Calculated properties

r2SCAN+rVV10 predicts that Ba4Cu7Sn19 (space group I-43m, No. 217) has a ΔE_f of -0.20 eV/atom.
r2SCAN meta-GGA predicts that BaB6O10 (space group P21) has a ΔE_f of -2.72 eV/atom.
r2SCAN meta-GGA gives TiP (space group P63/mmc) a ΔE_f of -1.31 eV/atom. Measurements on it find a formation enthalpy of -282.8 kJ/mol (298 K).
r2SCAN meta-GGA gives La4CON2 (space group R-3m) a ΔE_f of -1.56 eV/atom.
r2SCAN meta-GGA gives MnHg2In4Pb2 (space group P2/m) a ΔE_f of 0.01 eV/atom.
r2SCAN meta-GGA gives Ca4Dy2NiAl2O11 (space group Immm) a ΔE_f of -3.22 eV/atom.
r2SCAN+rVV10 predicts that BaAgP (space group P6_3/mmc, No. 194) has a ΔE_f of -0.89 eV/atom.
r2SCANh gives Mg2CdV2O8 (space group P21/c) a ΔE_f of -2.52 eV/atom.
r2SCAN meta-GGA predicts that In3O3N (space group R3m, No. 160) has a ΔE_f of -1.27 eV/atom.
r2SCAN+rVV10 gives Lu2PtO2 (space group P-3m1, No. 164) a ΔE_f of -2.81 eV/atom.
r2SCAN meta-GGA predicts that CaPd3O4 (space group Pm-3n, No. 223) has a ΔE_f of -1.35 eV/atom.
HSE06 hybrid DFT gives AcAs (space group Fm-3m, No. 225) a ΔE_f of -1.72 eV/atom.
r2SCAN meta-GGA gives Ti3N5 (space group P4/nmm) a ΔE_f of -1.36 eV/atom.
r2SCAN+U gives KCuAlO3 (space group Pmma, No. 51) a ΔE_f of -2.11 eV/atom.
r2SCAN meta-GGA gives Cu2SiO3 (space group Cmc2_1, No. 36) a ΔE_f of -1.62 eV/atom.
r2SCAN meta-GGA gives Mn3Bi (space group Cmcm, No. 63) a ΔE_f of 0.01 eV/atom.